First-principles data

Within r2SCAN, Mo3N2(10-11) surface (#166) (4.9 Å slab) is found to have a surface energy per unit area of 2.5 J m⁻².